First-principles data

When AlFe2Mn2SiVW in P-4m2 is calculated with DFT (r2SCAN), the incompressibility is 269 GPa.